Compound, System, Functional, Remark, Result
gas-phase abstraction Rh(EtCp)(chd) + Br → Rh(cyclo[C(CH2CH2)CHCHCHCH])(chd) + HBr, "chd: 1,3-cyclohexadiene", collision-limit rate theory on ωB97M-V//ωB97X-D3(BJ), "not checked against measurements; no saddle was found, and the real rate may be far lower", "log10 of an upper bound on the reaction probability per collision (100 °C, high-pressure limit) -7.3; log10 of an upper bound on the reaction probability per collision (200 °C, high-pressure limit) -5.3; log10 of an upper bound on the reaction probability per collision (300 °C, high-pressure limit) -4.0; log10 of an upper bound on the reaction probability per collision (400 °C, high-pressure limit) -3.1"
"near-interface V_O, SiO2 on Si-strained Si0.5Ge0.5(001)", "2.0 Å into the amorphous SiO2 from interface 1, total charge 0, reaction: Si-Si + HF → Si-F + H-Si", r²SCAN + harmonic transition-state theory, "one path at one site in one model; an end point may not be fully relaxed; more than one step, with one saddle converged; only H's modes are counted; no tunnelling; not checked against measurements", "kinetic isotope effect on the forward rate, hydrogen over deuterium (at 125 °C) 4.2; kinetic isotope effect on the forward rate, hydrogen over deuterium (at 400 °C) 2.5"